Simulation summary

| Crystal | System | Theory | Remark | Result |
|---|---|---|---|---|
| (101) surface of α-cristobalite SiO₂ with 4.9 Q³ silanols/nm² | band of the antisymmetric Hf-N stretch of N bonded to two C and Hf (mixed with the rock of CH3 bonded to N; symmetric N-C stretch of CH3 bonded to N; one mode per cell) at the reacting site after the step O-H* + HfCp(NMe2)3 → O-Hf(NMe2)3* + CpH, simulation cell of 1.6 nm² | PBEsol | not checked against measurements; the product may have lower forms | surface-normal component of the infrared intensity per cell 0.9 km/mol |
| O vacancy near the interface of ZrO₂ on SiO₂ on Si(001) | amorphous SiO₂ at its second interface with ZrO₂ (interface 3), 1.7 Å into the SiO₂, Si coordination 2 | TASK | one site in one model; includes a wider rearrangement of the stack; not converged with the cell's size; the same calculation in HSE06 missed its lab check | E(+2/0) − EV, with EV of Si 0.17 eV |
| clean Ir(111) surface | band of the skeletal bend at N bonded to two C, Hf and Ir (mixed with the skeletal bend at Hf bonded to three Ir and three N; the lower in wavenumber of 2 such; 2 modes per cell) at the reacting site after the step Hf(NMe2)4 → Hf(NMe2)3* + NMe2*, simulation cell of 1.0 nm² | r²SCAN+rVV10 | such values missed their lab check in r2SCAN+rVV10; the product may have lower forms | intensity-weighted average harmonic wavenumber 448 1/cm; vibrational wavenumber in the harmonic approximation with hydrogen exchanged for deuterium 387 1/cm |
| cuprite red copper oxide | Nb replacing Cu | G0W0@r²SCAN + r²SCAN relaxation energies | spin-orbit coupling matters here, and is left out; less sure for a partly filled d or f shell; a charge may not be stable; not converged with the cell's size; not checked against measurements | (2-/-) level relative to the valence band maximum 1.79 eV |
| the reaction SiH3N(CH3)2* → N(CH3)2* + SiH3* on Si-terminated TaSi2(10-12) precovered with 7.9 CH3 per nm² | 1.53 nm² cell | harmonic transition-state theory on rev-vdW-DF2 | this method missed its lab check on clean surfaces' barriers; the surface itself rearranges; an adsorbed state may be short-lived; it may split as it lands; the layer has a lower arrangement that the search missed; the saddle has no imaginary mode on a rigid slab; the layer rearranges into a higher form than its reference, and a lower one may exist; may be too fast, as any rise to the separated fragments isn't counted | log10 k_fwd (s⁻¹) at 200 °C -5.2; log10 k_fwd (s⁻¹) at 300 °C -2.6; log10 k_fwd (s⁻¹) at 400 °C -0.9 |
| F-terminated Si(110) (one F per surface Si atom) | etch step F2(g) → F (on the site's neighbour Si) + F (on the site's own Si), with the surface's Si-Si parted (the first reaction of F2 near the Si-Si back bond of (*Si)(*SiF)2SiF), in-plane cell area of 1.25 nm² | r²SCAN+rVV10 | - | zero-point vibrational energy (ZPVE) correction to the barrier height from the adsorbed state -0.03 eV; vibrational zero-point correction to the saddle-point energy relative to the infinitely separated reactants -0.01 eV; zero-point energy correction to the adsorption energy prior to reaction 0.02 eV; change in zero-point energy from the separated reactants to the product 0.09 eV |
| pre-reactive complex for the oxidative addition reaction RuH₂(PF₃)₃ + HI → RuH₃I(PF₃)₃ in the gas phase | calculated as a singlet | r²SCAN-D4//ωB97X-D3(BJ) | not checked against measurements | ΔH(298 K) relative to separated reactants -84.1 kJ mol⁻¹ |
| V_O with added Cl near the a-La₂O₃/a-SiO₂ interface | d_int = 1.8 Å (in a-La₂O₃, from interface #1) | HSE06 | one site in one model; includes a wider rearrangement of the stack; not checked against measurements | binding energy of Cl relative to a free Cl atom (positive if bound), Fermi level at the CBM of amorphous La₂O₃ 5.43 eV |